BaTiH4 (space group #166) was studied in MACE-MPA-0 (machine-learned potential), where its enthalpy of formation equals -0.28 eV/atom.
FePd6Ni (space group P4/mmm) was studied in GGA-PBEsol, where its a-axis length equals 3.814 Å, its length of lattice vector c equals 7.612 Å, its mass per unit volume equals 11.30 g/cc and its avg. NN distance rNN equals 2.693 Å.
ThCr2Si2-type NpFe2Ge2 was studied in GGA-PBEsol (remark: doubtful), where its net spin moment equals 0.54 μB/atom.
Within r²SCAN, GeSc2S2Te2 (space group #44) (uniaxial strain ∥ [010]: +1.5%, transverse dimensions constant) is found to have an avg. NN distance rNN of 2.576 Å, a shortest bond length from Sc to its first coordination sphere of 2.513 Å and a d_max from Sc to its first coordination shell of 2.970 Å.